DFT results

* CHOH adsorbed on F-precovered Mo(110) with 10.7 F atoms per nm², lateral cell area: 1.12 nm²: r2SCAN+rVV10//rev-vdW-DF2 (remark: the same calculation in rev-vdW-DF2 missed its lab check on clean surfaces; the layer rearranges into a higher form than its reference, and a lower one may exist; the layer has a lower arrangement that the search missed) formation energy (gas-phase references: CH4, H2O, H2) 1.16 eV
* oxygen interstitial (O_i) in low-density amorphous InGaZnO4, density 5.53 g/cc, at a site where it rests at charge 0 as a peroxide ion, with O bonded to Ga at 1.86 Å, and O bonded to Zn at 2.12 Å, Zn at 2.14 Å, In at 2.22 Å, Fermi level at the conduction band minimum, against ½O2: DD-PBE0 (remark: a learned potential made the glass; not checked against measurements, and a related check on crystals missed; one site in one model) defect formation energy E^f[X^q] for q = 0 0.70 eV, defect formation energy E^f[X^q] for q = -2 -1.55 eV
* cyclo[C(C(CH)(CH2))CH(O)CHC(C)CHCH] adsorbed on Ru(0001): rev-vdW-DF2 (remark: this method missed its lab check) formation energy (gas-phase references: CH4, H2O, H2) 9.31 eV